{"compound": "Si(110) surface with H termination", "system": "reaction GeCl2(g) + H* → GeHCl2* (insertion in a surface bond) at a surface Si atom, slab model with a 1.25 nm² lateral cell", "method": "rev-vdW-DF2//r2SCAN+rVV10", "remark": "not checked against measurements", "pre-reaction adsorption energy, negative when bound [eV]": -0.49, "ΔE_rxn from the separated reactants to the product [eV]": -0.62}